Simulation summary

adsorbate-free Ru (0001) facet, Ru atom (in C8H10ORu; bonded to 7 C, and to 3 Ru of the surface) of reacted RuCpEt(CO)2 (split into C8H10ORu (on Ru) and CO (on Ru)), coverage 0.99 per nm² by RPBE ΔSCF on r2SCAN+rVV10 geometries (remark: not checked against measurements; other products may be lower; less sure for a transition metal in a compound) -> core-level Ru 3d5/2 binding-energy shift (relative to Ru bonded to 8 C in gaseous RuCpEt(CO)2, after adding the adsorbate-free surface's work function) -1.89 eV
clean RuAl(110), surface Ru atom (bonded to 6 Al and 4 Ru, and to N of the adsorbate; 0.2 Å above the adsorbate-free surface's top heavy atom; one of 2 alike) beside intact adsorbed SiMe2(NMe2)2, coverage 1.00 per nm² by r2SCAN ΔSCF on r2SCAN+rVV10 geometries (remark: its lab check passed, but had no case like this) -> XPS chemical shift of Ru 3d5/2 from the substrate component 0.16 eV, initial-state part of BE(Ru 3d5/2) − BE(substrate Ru 3d5/2) 0.28 eV, Ru 3d5/2 XPS shift due to final-state effects, measured from the substrate's own peak -0.12 eV
adsorbate-free W (110) facet, Ru atom (bonded to 6 C, and to 3 W of the surface) of intact adsorbed Ru(EtCp)2, coverage 0.88 per nm² by PBEsol ΔSCF on r2SCAN+rVV10 geometries (remark: not checked against measurements; partly dissociated, with a bond stretched by over 18%; less sure for a transition metal in a compound) -> core-level Ru 3d5/2 binding-energy shift (relative to Ru bonded to 10 C in gaseous Ru(EtCp)2, after adding the adsorbate-free surface's work function) -0.78 eV
α-Al$_2$O$_3$ (0001) (hydroxylated, bridging OH: 15.3 nm⁻²), Ru atom (in C5H5Ru; bonded to 5 C, and to 3 O of the surface) of the adsorbed product of the step O-H* + RuCp2 → O-Ru(C5H5)* + CpH, coverage 0.73 per nm² by PBEsol ΔSCF on r2SCAN+rVV10 geometries (remark: not checked against measurements; the product may have lower forms; less sure for a transition metal in a compound) -> core-level Ru 3d5/2 binding-energy shift (relative to Ru bonded to 10 C in gaseous RuCp2) -1.45 eV